Simulation summary

## quartz (silicon dioxide) (No. 154), phosphorus at the silicon position paired with fluorine at the oxygen position, charge +1, spin 1/2, about C1 symmetry, nucleus: O with 1 P at 1.53 Å and 1 Si at 1.68 Å, 1.53 Å from the atom with the most spin
DD-PBE0 on HSE06 geometries results
remark: this charge is never the stable one
isotropic ¹⁷O hyperfine coupling a: -64.3 MHz
axial ¹⁷O hyperfine coupling b (A∥ = a + 2b): -19.1 MHz
quadrupole coupling eQVzz/h of ¹⁷O: -7.33 MHz
net spin on the atom (in its Voronoi cell): 0.102 electrons

## monoclinic hafnia (No. 14), hydrogen interstitial defect paired with tin at the hafnium position, charge 0, spin 1/2, about C1 symmetry, nucleus: O with 1 H at 0.97 Å, 2 Hf at 2.14 to 2.24 Å and 1 Sn at 2.29 Å, 2.29 Å from the atom with the most spin
HSE06 results
remark: this charge is never the stable one
isotropic ¹⁷O hyperfine coupling a: -81.4 MHz
axial ¹⁷O hyperfine coupling b (A∥ = a + 2b): -8.70 MHz
quadrupole coupling eQVzz/h of ¹⁷O: -6.39 MHz
field-gradient asymmetry η: 0.24
net spin on the atom (in its Voronoi cell): 0.062 electrons
net s spin on the atom (in its PAW sphere): 0.009 electrons